First-principles data

With LAK on r2SCAN geometries, we obtain for a Zn atom (bonded to 4 O at 1.90 to 2.05 Å) in amorphous InGaZnO4 of low density (4.75 g/cm³) (defect-free, quenched sample 7) (remark: such values missed their lab check; a learned potential made the glass) a C_Q(⁶⁷Zn) of 23.4 MHz.